First-principles data

We ran r2SCAN with spin-orbit coupling on CdSb2Se [P63/mmc] and found that its energy gap at the r²SCAN level with spin–orbit interaction is 0.23 eV. When K2TeI2Cl4 [C2/m] is calculated with r2SCAN+rVV10, the ε_s is 9. We ran r²SCAN on ScNb2AlC2 [P63/mmc] and found that its net magnetization is 0.0 μB per atom. When In(NH3)(NH2)F2 [Cm] is calculated with HSE06+D3, the net magnetization is 0.0 μB per atom.